DFT results

Pt2Pd2Ni5 (C2/m), (100) surface, 20.8 Å film
functional: r2SCAN
net moment: 0.62 μB per atom